{"compound": "the reaction CCCHO* → CCCO* + H* on Ru(10-15)", "method": "r²SCAN+rVV10//rev-vdW-DF2", "remark": "not checked against measurements", "reaction energy for separately adsorbed reactants and products [eV]": -0.09}
{"compound": "reaction Mo((CH3)3CN)2Cl2* + Al* → Mo((CH3)3CN)2Cl* + AlCl* on Mo(110)", "method": "optB88-vdW//rev-vdW-DF2", "remark": "this method puts whole depositions too far uphill", "reaction energy for separately adsorbed reactants and products [eV]": 0.21}